* Nb5W3(110) surface in P4/mmm, 6.8 Å thick film: r2SCAN meta-GGA work function φ 4.65 eV
* CoSn4 in Ccce, (110) surface, 10.9 Å film: HSE06 hybrid DFT work function φ 4.21 eV
* face-centered cubic Au(10-11) surface, 12.1 Å thick film: DFT (PBEsol) (remark: doubtful) work function φ 5.24 eV; vs experiment: Au (Fm-3m): work function 5.2 eV (polycrystal)
* Mg6InGa5(010) surface in C2/m, 19.3 Å thick film: DFT-LDA work function φ 3.68 eV